When substitutional Al on the Ga site in Y-Ga compound YGa$_{2}$ (No. 191) (substituted fraction x = 1/16) is calculated with vdW-DF-cx (remark: doubtful: it includes the strain energy of another functional's geometry), the substitution energy E$_{sub}$ is 0.3 eV. We ran HSE03 on substitutional C on the As site (site 2 of 5) in In$_{3}$Ga$_{3}$PAs$_{5}$ (No. 156) (20% C-doped) (remark: doubtful) and found that its M$_{tot}$ per cell is 0.491 Bohr magnetons and its largest on-site spin moment is 0.156 Bohr magnetons. We ran DFT (PBEsol) on CoTa$_{2}$O$_{6}$ (cobalt tantalum oxide) (No. 12) and found that its average distance d$_{avg}$ from Ta to the 6 nearest atoms is 2.015 angstrom. When ordered Ta$_{0.5}$Nb$_{0.5}$P (No. 8) is calculated with r2SCAN meta-GGA (remark: doubtful: it includes the strain energy of another functional's geometry), the formation energy per atom is -1.1 eV atom⁻¹. We ran HSE03 on a two-dimensional crystal of MoPBr (No. 186) (1L) (remark: doubtful: the step to a band edge, which was taken from another method's bands, may not hold here) and found that its calculated E$_{g}$^dir is 0.707 eV. When the (001) surface of wolframite-type ScNbO$_{4}$ (No. 13) (film 7.6 angstroms in thickness) is calculated with r2SCAN meta-GGA, the mean nearest-neighbour (NN) spacing is 1.918 angstrom, the slab thickness between the outermost nuclei is 6.740 angstrom and the minimum nearest-neighbour distance is 1.817 angstrom. We ran DFT (PBE) on the (100) surface of LaSbO$_{4}$ (No. 60) (film 8.1 angstroms in thickness) and found that its calculated E$_{g}$^dir is 2.538 eV. When the (111) surface of Cu3Pt (Pm-3m) (4.3 Å film) is calculated with RPBE (remark: doubtful: it includes the strain energy of another functional's geometry), the surface energy is 1.2 J/m2. When a neutral O vacancy (3-fold site) in monoclinic ZrO2 (P21/c) (24-atom cell, O-rich) is calculated with SevenNet-0 (machine-learned potential), the formation enthalpy is 6.1 eV. When the (11$\bar{2}$0) surface of Ti$_{4}$CN$_{3}$ (No. 166) (film 7.5 angstroms in thickness) is calculated with DFT (PBE), the surface energy is 2.9 J/m2. We ran DFT (PBE) on ordered W$_{0.5}$Mo$_{0.5}$GeSi (No. 99) and found that its density of states N(E) averaged over approximately E$_{F}$ ± 0.4 eV is 0.188 states/eV per atom. When WZrSb2Cl2 (P-6m2) is calculated with DFT (PBE), the density of states N(E) averaged over approximately E$_{F}$ ± 0.4 eV is 0.446 states/eV per atom. When a two-dimensional crystal of ZrSnS$_{2}$Se$_{2}$ (No. 6) (thickness of 2 layers) is calculated with PET-OMat-S+D3(BJ) (machine-learned potential), the cleaving energy is 0.4 J/m2. When the (11$\bar{2}$0) surface of ordered Mg$_{0.5}$Cd$_{0.25}$Zn$_{0.25}$O (No. 156) (film 6.7 angstroms in thickness) is calculated with DFT (PBE), the IP is 5.7 eV. We ran PET-OMat-S (machine-learned potential) on a neutral Sn-on-Te antisite defect (next to 3 Sn) in ZrSnS$_{2}$Te$_{2}$ (No. 156) (24-atom cell, μ$_{i}$ = μ$_{i}$(pure element)) (remark: doubtful: it includes the strain energy of another functional's geometry) and found that its formation enthalpy is 0.0 eV. When HfSn$_{3}$Ge$_{2}$Si$_{2}$O$_{16}$ (No. 5) is calculated with DFT (PBEsol) (remark: doubtful), the m$_{h}$* (harmonic average over directions) is 7.075 m_e. We ran DFT-LDA on a neutral Cd vacancy (site 2 of 5) in Cd5S3Se2 (R3m) (30-atom cell) (remark: doubtful: the moment doesn't fit the electron count, so bands are partly filled on this k-mesh) and found that its M$_{tot}$ per cell is 0.623 Bohr magnetons and its largest on-site spin moment is 0.068 Bohr magnetons. When a neutral lattice vacancy in body-centered cubic Li (periodic cell with 54 atoms) is calculated with WC, the density of states N(E) averaged over approximately E$_{F}$ ± 0.4 eV is 0.478 states/eV per atom. We ran DFT (PBEsol) on the (11$\bar{2}$0) surface of ordered Ga$_{0.2}$Al$_{0.8}$P$_{0.6}$Sb$_{0.4}$ (No. 160) (film 8.1 angstroms in thickness) and found that its E$_{vac}$ − E$_{CBM}$ is 4.3 eV. When a (11$\bar{2}$0) slab of ordered Cd$_{0.5}$Zn$_{0.5}$Te (≈9-Å-thick layer, film plane {110} in the underlying cubic frame, outermost Te exchanged for S) is calculated with DFT (PBEsol), the calculated band gap is 1.4 eV. We ran HSE06@PBE on the (0001) surface of beta-Ge3N4 (P63/m) (4.7 Å film) and found that its IP is 6.9 eV. We ran DFT-LDA on ZrB$_{12}$ (zirconium boride) (No. 225) (remark: doubtful: it includes the strain energy of another functional's geometry) and found that its formation energy per atom is -0.2 eV atom⁻¹. We ran DFT (PBEsol) on substitutional W on the Nb site in ordered LiTa$_{0.5}$Nb$_{0.5}$O$_{3}$ (No. 146) (substituted fraction x = 1/4) (remark: doubtful) and found that its largest on-site spin moment is 0.590 Bohr magnetons. We ran rev-vdW-DF2 on L12 LaSn$_{3}$ and found that its formation energy per atom is -0.5 eV atom⁻¹. Measurements on it find a formation enthalpy of -253 kJ/mol, or -0.655 eV/atom (AuCu3 type, 298 K, calorimetry).